Computed values

1. non-crystalline (In2O3)0.6(SiO2)0.304(SnO2)0.096: r2SCAN+rVV10 (remark: a learned potential made the glass) Cahill-Pohl minimum thermal conductivity at 300 K 0.92 W/(m K), Cahill-Pohl minimum thermal conductivity at high temperature 1.0 W/(m K), longitudinal speed of sound 4.99 km/s, transverse speed of sound 2.55 km/s
2. amorphous Ti63Al24La13 oxide: r2SCAN+rVV10 (remark: a learned potential made the glass) Cahill-Pohl minimum thermal conductivity at 300 K 1.2 W/(m K), Cahill-Pohl minimum thermal conductivity at high temperature 1.4 W/(m K), longitudinal speed of sound 6.33 km/s, transverse speed of sound 3.39 km/s
3. non-crystalline C78Si12N10 (density 2.851 g/cm³): r2SCAN+rVV10 (remark: a learned potential made the glass; the alloy has partly unmixed) Cahill-Pohl minimum thermal conductivity at 300 K 1.8 W/(m K), Cahill-Pohl minimum thermal conductivity at high temperature 3.7 W/(m K), longitudinal speed of sound 12.5 km/s, transverse speed of sound 7.25 km/s
4. non-crystalline In14Sb10Te76 (at.%): r2SCAN+rVV10 (remark: a learned potential made the glass; its conductivities tend to be high) Cahill-Pohl minimum thermal conductivity at 300 K 0.23 W/(m K), Cahill-Pohl minimum thermal conductivity at high temperature 0.24 W/(m K), longitudinal speed of sound 2.23 km/s, transverse speed of sound 1.19 km/s
5. non-crystalline B26C48N26 (at.%, density 3.254 g/cm³): r2SCAN+rVV10 (remark: a learned potential made the glass; the glass is under strong stress) Cahill-Pohl minimum thermal conductivity at 300 K 1.9 W/(m K), Cahill-Pohl minimum thermal conductivity at high temperature 5.4 W/(m K), longitudinal speed of sound 15.0 km/s, transverse speed of sound 9.09 km/s
6. amorphous La2O3: r2SCAN+rVV10 (remark: a learned potential made the glass) Cahill-Pohl minimum thermal conductivity at 300 K 0.65 W/(m K), Cahill-Pohl minimum thermal conductivity at high temperature 0.69 W/(m K), longitudinal speed of sound 4.18 km/s, transverse speed of sound 2.08 km/s
7. non-crystalline Si44Te56 (at.%): r2SCAN+rVV10 (remark: a learned potential made the glass; its conductivities tend to be high) Cahill-Pohl minimum thermal conductivity at 300 K 0.30 W/(m K), Cahill-Pohl minimum thermal conductivity at high temperature 0.30 W/(m K), longitudinal speed of sound 2.64 km/s, transverse speed of sound 1.49 km/s
8. amorphous Ta54Ti36Bi10 oxide: r2SCAN+rVV10 (remark: a learned potential made the glass) Cahill-Pohl minimum thermal conductivity at 300 K 0.82 W/(m K), Cahill-Pohl minimum thermal conductivity at high temperature 0.88 W/(m K), longitudinal speed of sound 4.13 km/s, transverse speed of sound 2.32 km/s
9. non-crystalline C46N30Si16B8 (density 2.898 g/cm³): r2SCAN+rVV10 (remark: a learned potential made the glass; the alloy has partly unmixed) Cahill-Pohl minimum thermal conductivity at 300 K 1.8 W/(m K), Cahill-Pohl minimum thermal conductivity at high temperature 3.2 W/(m K), longitudinal speed of sound 11.6 km/s, transverse speed of sound 6.47 km/s
10. non-crystalline Si13Sb51Te36 (at.%): r2SCAN+rVV10 (remark: a learned potential made the glass; its conductivities tend to be high) Cahill-Pohl minimum thermal conductivity at 300 K 0.27 W/(m K), Cahill-Pohl minimum thermal conductivity at high temperature 0.27 W/(m K), longitudinal speed of sound 2.41 km/s, transverse speed of sound 1.33 km/s
11. non-crystalline Ge43As9Te25Se23 (at.%): r2SCAN+rVV10 (remark: a learned potential made the glass; its conductivities tend to be high) Cahill-Pohl minimum thermal conductivity at 300 K 0.33 W/(m K), Cahill-Pohl minimum thermal conductivity at high temperature 0.33 W/(m K), longitudinal speed of sound 2.65 km/s, transverse speed of sound 1.47 km/s
12. amorphous Hf73Ba27 oxynitride with 49% N: r2SCAN+rVV10 (remark: a learned potential made the glass) Cahill-Pohl minimum thermal conductivity at 300 K 0.69 W/(m K), Cahill-Pohl minimum thermal conductivity at high temperature 0.74 W/(m K), longitudinal speed of sound 4.10 km/s, transverse speed of sound 2.15 km/s
13. amorphous In47Hf27Sn19W7 oxide: r2SCAN+rVV10 (remark: a learned potential made the glass) Cahill-Pohl minimum thermal conductivity at 300 K 0.86 W/(m K), Cahill-Pohl minimum thermal conductivity at high temperature 0.95 W/(m K), longitudinal speed of sound 4.70 km/s, transverse speed of sound 2.40 km/s
14. non-crystalline In19Ge49Te32 (at.%): r2SCAN+rVV10 (remark: a learned potential made the glass; its conductivities tend to be high) Cahill-Pohl minimum thermal conductivity at 300 K 0.39 W/(m K), Cahill-Pohl minimum thermal conductivity at high temperature 0.40 W/(m K), longitudinal speed of sound 3.17 km/s, transverse speed of sound 1.77 km/s
15. amorphous Zn19Te81 oxide: r2SCAN+rVV10 (remark: a learned potential made the glass) Cahill-Pohl minimum thermal conductivity at 300 K 0.60 W/(m K), Cahill-Pohl minimum thermal conductivity at high temperature 0.63 W/(m K), longitudinal speed of sound 3.30 km/s, transverse speed of sound 1.84 km/s
16. non-crystalline (ZrO2)0.75(La2O3)0.25: r2SCAN+rVV10 (remark: a learned potential made the glass) Cahill-Pohl minimum thermal conductivity at 300 K 0.88 W/(m K), Cahill-Pohl minimum thermal conductivity at high temperature 0.98 W/(m K), longitudinal speed of sound 5.15 km/s, transverse speed of sound 2.63 km/s